DFT results

ωB97M-V//PBE0-D3(BJ) predicts that the gas-phase reaction [InCl2(NEtMe)]2 → 2 InCl2(NEtMe) (remark: not checked against measurements) has a dissociation enthalpy at 298 K of 251.5 kJ/mol, a Gibbs energy of reaction at 298 K and 1 bar of 185 kJ/mol, a Gibbs energy of reaction at 500 K and 1 bar of 139 kJ/mol and a Gibbs energy of reaction at 700 K and 1 bar of 94 kJ/mol. PBEsol on r2SCAN+rVV10 geometries predicts that an interstitial O at the 180° domain wall on (010) in polar orthorhombic (Pca21) HfO2 (with the tetragonal pattern reversed and the polar layers in register, which is locally Pbca, charge -2, defect at (0, 0, 0.5) of the non-polar parent's cell, one defect per 53 Å² of wall) (remark: not checked against measurements; the defect partly reverses its neighbours; the defect changes its form as the wall passes; a layer can be half reversed, so the wall's places are only nominal; the extra O can hold its layer partly reversed; uncorrected for its images' field, which can attract the wall) has a binding energy to the wall (positive if they attract) of 0.016 eV.